{"formula": "ZrO2", "sg": "Pca21", "case": "Al on Zr's site", "xc": "r2SCAN with HSE06 band edges", "remark": "this method missed its lab check on levels", "0–0 transition energy for electron capture starting from charge state 0 [eV]": 4.36, "relaxation energy for electron capture in charge state 0 [eV]": 1.24, "mean phonon energy ħω for electron capture at q = 0 [meV]": 55, "lower-bound Huang-Rhys factor for capture of an electron by the defect with charge 0": 22.5, "classical barrier height Eb for radiationless electron capture at defect charge 0 [eV]": 1.96, "FWHM at 300 K of the luminescence from electron capture by a centre of charge 0 [eV]": 0.70}
{"formula": "α-Ga2O3", "sg": "R-3c", "case": "interstitial Co", "xc": "hybrid DFT (HSE06)", "remark": "a lower state may be missing; this method missed its lab check on levels", "no-phonon line energy for hole trapping by the defect in charge state +1 [eV]": 3.70, "lattice relaxation energy for hole capture by the +1 charge state [eV]": 1.21, "average phonon energy for hole capture in charge state +1 [meV]": 65, "lower bound on the electron–phonon coupling strength (Huang–Rhys S) for hole capture at defect charge +1": 18.6, "classical activation energy for non-radiative capture of a hole by the defect with charge +1 [eV]": 1.27, "luminescence band maximum for radiative capture of a hole by the defect with charge +1 [eV]": 2.48}
{"formula": "zinc-blende ZnTe", "case": "H_Te center", "xc": "r2SCAN+rVV10 with HSE06 band edges", "remark": "this method missed its lab check on levels", "no-phonon line energy for hole trapping by the defect in charge state -2 [eV]": 1.74, "lattice relaxation energy for hole capture by the -2 charge state [eV]": 0.35, "average phonon energy for hole capture in charge state -2 [meV]": 28, "classical activation energy for non-radiative capture of a hole by the defect with charge -2 [eV]": 1.39, "emission bandwidth at 300 K for hole capture by a center of charge -2 [eV]": 0.33}
{"formula": "ZnInGaO4", "sg": "R3m", "case": "B_Ga center", "xc": "DD-RSH-CAM", "0–0 transition energy for electron capture starting from charge state +1 [eV]": 2.02, "relaxation energy for electron capture in charge state +1 [eV]": 1.25, "mean phonon energy ħω for electron capture at q = +1 [meV]": 47, "lower-bound Huang-Rhys factor for capture of an electron by the defect with charge +1": 26.4, "classical barrier height Eb for radiationless electron capture at defect charge +1 [eV]": 0.12, "free-to-bound emission peak (radiative electron capture, initial q = +1) [eV]": 0.77}
{"formula": "zircon-type HfSiO4", "case": "Mo_Si center", "xc": "hybrid DFT (HSE06)", "no-phonon line energy for hole trapping by the defect in charge state 0 [eV]": 3.69, "lattice relaxation energy for hole capture by the 0 charge state [eV]": 1.04, "average phonon energy for hole capture in charge state 0 [meV]": 89, "lower bound on the electron–phonon coupling strength (Huang–Rhys S) for hole capture at defect charge 0": 11.7, "classical activation energy for non-radiative capture of a hole by the defect with charge 0 [eV]": 1.68, "luminescence band maximum for radiative capture of a hole by the defect with charge 0 [eV]": 2.64}
{"formula": "h-BN", "sg": "P63/mmc", "case": "interstitial Cr", "xc": "DD-RSH-CAM", "remark": "a lower state may be missing; this method missed its lab check on levels", "0–0 transition energy for electron capture starting from charge state +2 [eV]": 4.37, "relaxation energy for electron capture in charge state +2 [eV]": 0.73, "mean phonon energy ħω for electron capture at q = +2 [meV]": 101, "classical barrier height Eb for radiationless electron capture at defect charge +2 [eV]": 4.55, "free-to-bound emission peak (radiative electron capture, initial q = +2) [eV]": 3.64, "FWHM at 300 K of the luminescence from electron capture by a centre of charge +2 [eV]": 0.65}
{"formula": "rutile TiO2", "sg": "P42/mnm", "case": "interstitial Mo", "xc": "DD-RSH-CAM", "remark": "a lower state may be missing; the guest may have taken a host atom's site; an unsure finite-size correction; this method missed its lab check on levels", "no-phonon line energy for hole trapping by the defect in charge state +5 [eV]": 2.50, "lattice relaxation energy for hole capture by the +5 charge state [eV]": 0.92, "average phonon energy for hole capture in charge state +5 [meV]": 73, "classical activation energy for non-radiative capture of a hole by the defect with charge +5 [eV]": 0.68, "luminescence band maximum for radiative capture of a hole by the defect with charge +5 [eV]": 1.58, "emission bandwidth at 300 K for hole capture by a center of charge +5 [eV]": 0.65}
{"formula": "alpha-Si3N4", "case": "O_N center, on the 6c site with 3 Si neighbours at a mean 1.73 Å", "xc": "r2SCAN with HSE06 band edges", "remark": "this method missed its lab check on levels", "no-phonon line energy for hole trapping by the defect in charge state -1 [eV]": 3.91, "lattice relaxation energy for hole capture by the -1 charge state [eV]": 1.37, "average phonon energy for hole capture in charge state -1 [meV]": 83, "lower bound on the electron–phonon coupling strength (Huang–Rhys S) for hole capture at defect charge -1": 16.5, "classical activation energy for non-radiative capture of a hole by the defect with charge -1 [eV]": 1.18, "emission bandwidth at 300 K for hole capture by a center of charge -1 [eV]": 0.82}
{"formula": "4H-SiC", "case": "Ru_C center, on the 2a site with 4 Si neighbours at a mean 1.89 Å", "xc": "r2SCAN with HSE06 band edges", "0–0 transition energy for electron capture starting from charge state +1 [eV]": 2.19, "relaxation energy for electron capture in charge state +1 [eV]": 0.61, "mean phonon energy ħω for electron capture at q = +1 [meV]": 60, "classical barrier height Eb for radiationless electron capture at defect charge +1 [eV]": 1.01, "FWHM at 300 K of the luminescence from electron capture by a centre of charge +1 [eV]": 0.50}
{"formula": "γ-InSe", "case": "F_Se center, on the 3a site with 3 In neighbours at a mean 2.65 Å", "xc": "r2SCAN+rVV10 with HSE06 band edges", "remark": "this method missed its lab check on levels", "no-phonon line energy for hole trapping by the defect in charge state -1 [eV]": 0.78, "lattice relaxation energy for hole capture by the -1 charge state [eV]": 0.30, "average phonon energy for hole capture in charge state -1 [meV]": 15, "lower bound on the electron–phonon coupling strength (Huang–Rhys S) for hole capture at defect charge -1": 19.2, "classical activation energy for non-radiative capture of a hole by the defect with charge -1 [eV]": 0.20, "emission bandwidth at 300 K for hole capture by a center of charge -1 [eV]": 0.30}
{"formula": "wurtzite BeO", "sg": "P6_3mc", "case": "Ti_Be center", "xc": "hybrid DFT (HSE06)", "remark": "this method missed its lab check on levels", "no-phonon line energy for hole trapping by the defect in charge state 0 [eV]": 5.41, "lattice relaxation energy for hole capture by the 0 charge state [eV]": 1.16, "average phonon energy for hole capture in charge state 0 [meV]": 105, "lower bound on the electron–phonon coupling strength (Huang–Rhys S) for hole capture at defect charge 0": 11.0, "classical activation energy for non-radiative capture of a hole by the defect with charge 0 [eV]": 3.89, "luminescence band maximum for radiative capture of a hole by the defect with charge 0 [eV]": 4.25}
{"formula": "In3AlAs4", "sg": "P-43m", "case": "Ti on Al's site, an ordered alloy", "xc": "hybrid DFT (HSE06)", "remark": "this method missed its lab check on levels", "0–0 transition energy for electron capture starting from charge state +1 [eV]": 0.56, "relaxation energy for electron capture in charge state +1 [eV]": 0.16, "mean phonon energy ħω for electron capture at q = +1 [meV]": 25, "lower-bound Huang-Rhys factor for capture of an electron by the defect with charge +1": 6.4, "classical barrier height Eb for radiationless electron capture at defect charge +1 [eV]": 0.25, "free-to-bound emission peak (radiative electron capture, initial q = +1) [eV]": 0.40}
{"formula": "Si2CN4", "sg": "Aea2", "case": "P_C center", "xc": "r2SCAN with HSE06 band edges + a polaron self-interaction correction", "remark": "this method missed its lab check on levels", "0–0 transition energy for electron capture starting from charge state 0 [eV]": 2.86, "relaxation energy for electron capture in charge state 0 [eV]": 0.80, "mean phonon energy ħω for electron capture at q = 0 [meV]": 96, "lower-bound Huang-Rhys factor for capture of an electron by the defect with charge 0": 8.4, "classical barrier height Eb for radiationless electron capture at defect charge 0 [eV]": 1.31, "FWHM at 300 K of the luminescence from electron capture by a centre of charge 0 [eV]": 0.67}
{"formula": "2H-WSe2", "sg": "P6_3/mmc", "case": "N_i center", "xc": "DD-RSH-CAM", "remark": "a lower state may be missing; this method missed its lab check on levels", "0–0 transition energy for electron capture starting from charge state 0 [eV]": 0.79, "relaxation energy for electron capture in charge state 0 [eV]": 0.10, "mean phonon energy ħω for electron capture at q = 0 [meV]": 30, "lower-bound Huang-Rhys factor for capture of an electron by the defect with charge 0": 3.3, "classical barrier height Eb for radiationless electron capture at defect charge 0 [eV]": 1.25, "free-to-bound emission peak (radiative electron capture, initial q = 0) [eV]": 0.70}
{"formula": "YAl3N4", "sg": "Cm", "case": "W_Y center, an ordered alloy", "xc": "r2SCAN with HSE06 band edges", "remark": "an unsure finite-size correction", "0–0 transition energy for electron capture starting from charge state +3 [eV]": 2.05, "relaxation energy for electron capture in charge state +3 [eV]": 0.66, "mean phonon energy ħω for electron capture at q = +3 [meV]": 95, "lower-bound Huang-Rhys factor for capture of an electron by the defect with charge +3": 6.9, "classical barrier height Eb for radiationless electron capture at defect charge +3 [eV]": 0.72, "FWHM at 300 K of the luminescence from electron capture by a centre of charge +3 [eV]": 0.61}
{"formula": "zinc-blende ZnS", "sg": "F-43m", "case": "Sb on S's site", "xc": "hybrid DFT (HSE06)", "remark": "not checked against measurements", "0–0 transition energy for electron capture starting from charge state 0 [eV]": 1.85, "relaxation energy for electron capture in charge state 0 [eV]": 0.48, "mean phonon energy ħω for electron capture at q = 0 [meV]": 29, "lower-bound Huang-Rhys factor for capture of an electron by the defect with charge 0": 16.7, "classical barrier height Eb for radiationless electron capture at defect charge 0 [eV]": 0.97, "free-to-bound emission peak (radiative electron capture, initial q = 0) [eV]": 1.37}
{"formula": "YAG (Y3Al5O12)", "sg": "Ia-3d", "case": "W on Y's site", "xc": "r2SCAN with HSE06 band edges", "0–0 transition energy for electron capture starting from charge state +2 [eV]": 3.30, "relaxation energy for electron capture in charge state +2 [eV]": 1.20, "mean phonon energy ħω for electron capture at q = +2 [meV]": 69, "lower-bound Huang-Rhys factor for capture of an electron by the defect with charge +2": 17.5, "classical barrier height Eb for radiationless electron capture at defect charge +2 [eV]": 0.92, "FWHM at 300 K of the luminescence from electron capture by a centre of charge +2 [eV]": 0.72}
{"formula": "2H-MoS2", "sg": "P6_3/mmc", "case": "K_Mo center", "xc": "hybrid DFT (HSE06)", "remark": "not converged with the cell's size; a lower state may be missing", "0–0 transition energy for electron capture starting from charge state -1 [eV]": 0.80, "relaxation energy for electron capture in charge state -1 [eV]": 0.19, "mean phonon energy ħω for electron capture at q = -1 [meV]": 23, "lower-bound Huang-Rhys factor for capture of an electron by the defect with charge -1": 8.1, "classical barrier height Eb for radiationless electron capture at defect charge -1 [eV]": 0.51, "free-to-bound emission peak (radiative electron capture, initial q = -1) [eV]": 0.61}
{"formula": "ferroelectric LiNbO3", "sg": "R3c", "case": "P_i center", "xc": "DD-RSH-CAM", "remark": "a lower state may be missing; this method missed its lab check on levels", "no-phonon line energy for hole trapping by the defect in charge state +2 [eV]": 5.07, "lattice relaxation energy for hole capture by the +2 charge state [eV]": 0.76, "average phonon energy for hole capture in charge state +2 [meV]": 101, "lower bound on the electron–phonon coupling strength (Huang–Rhys S) for hole capture at defect charge +2": 7.5, "classical activation energy for non-radiative capture of a hole by the defect with charge +2 [eV]": 6.15, "luminescence band maximum for radiative capture of a hole by the defect with charge +2 [eV]": 4.32}
{"formula": "B4 ZnO", "case": "potassium substitutional on zinc", "xc": "hybrid DFT (HSE06)", "remark": "not checked against measurements", "0–0 transition energy for electron capture starting from charge state 0 [eV]": 2.27, "relaxation energy for electron capture in charge state 0 [eV]": 0.69, "mean phonon energy ħω for electron capture at q = 0 [meV]": 48, "lower-bound Huang-Rhys factor for capture of an electron by the defect with charge 0": 14.2, "classical barrier height Eb for radiationless electron capture at defect charge 0 [eV]": 0.91, "free-to-bound emission peak (radiative electron capture, initial q = 0) [eV]": 1.58}
{"formula": "GeSi3", "sg": "P-4m2", "case": "Ag_Ge center, an ordered alloy", "xc": "DD-RSH-CAM", "remark": "this method missed its lab check on levels", "no-phonon line energy for hole trapping by the defect in charge state -1 [eV]": 0.58, "lattice relaxation energy for hole capture by the -1 charge state [eV]": 0.12, "average phonon energy for hole capture in charge state -1 [meV]": 30, "lower bound on the electron–phonon coupling strength (Huang–Rhys S) for hole capture at defect charge -1": 4.1, "classical activation energy for non-radiative capture of a hole by the defect with charge -1 [eV]": 0.41, "luminescence band maximum for radiative capture of a hole by the defect with charge -1 [eV]": 0.45}
{"formula": "sphalerite ZnSe", "case": "Ta_i center", "xc": "DD-RSH-CAM", "remark": "a lower state may be missing; this method missed its lab check on levels", "no-phonon line energy for hole trapping by the defect in charge state +1 [eV]": 2.46, "lattice relaxation energy for hole capture by the +1 charge state [eV]": 0.39, "average phonon energy for hole capture in charge state +1 [meV]": 21, "lower bound on the electron–phonon coupling strength (Huang–Rhys S) for hole capture at defect charge +1": 18.4, "classical activation energy for non-radiative capture of a hole by the defect with charge +1 [eV]": 2.77, "luminescence band maximum for radiative capture of a hole by the defect with charge +1 [eV]": 2.07}
{"formula": "zinc-blende AlP", "case": "Mo_i center", "xc": "r2SCAN with HSE06 band edges", "remark": "a lower state may be missing", "no-phonon line energy for hole trapping by the defect in charge state 0 [eV]": 1.26, "lattice relaxation energy for hole capture by the 0 charge state [eV]": 0.21, "average phonon energy for hole capture in charge state 0 [meV]": 43, "lower bound on the electron–phonon coupling strength (Huang–Rhys S) for hole capture at defect charge 0": 5.0, "classical activation energy for non-radiative capture of a hole by the defect with charge 0 [eV]": 1.27, "emission bandwidth at 300 K for hole capture by a center of charge 0 [eV]": 0.27}
{"formula": "c-BP", "case": "Cr_i center", "xc": "DD-RSH-CAM", "remark": "a lower state may be missing; a charge may not be stable; this method missed its lab check on levels", "0–0 transition energy for electron capture starting from charge state +2 [eV]": 1.74, "relaxation energy for electron capture in charge state +2 [eV]": 0.05, "free-to-bound emission peak (radiative electron capture, initial q = +2) [eV]": 1.70, "FWHM at 300 K of the luminescence from electron capture by a centre of charge +2 [eV]": 0.12}
{"formula": "HfZrO4", "sg": "Cmmm", "case": "In_Hf center", "xc": "hybrid DFT (HSE06)", "remark": "a lower state may be missing; a charge may not be stable; not checked against measurements", "0–0 transition energy for electron capture starting from charge state 0 [eV]": 4.90, "relaxation energy for electron capture in charge state 0 [eV]": 1.51, "mean phonon energy ħω for electron capture at q = 0 [meV]": 49, "lower-bound Huang-Rhys factor for capture of an electron by the defect with charge 0": 30.8, "classical barrier height Eb for radiationless electron capture at defect charge 0 [eV]": 1.90, "free-to-bound emission peak (radiative electron capture, initial q = 0) [eV]": 3.39}